DFT results

revTPSS predicts that Sc3Y2AlN6 (Cm) has a theoretical smallest direct gap of 0.942 eV.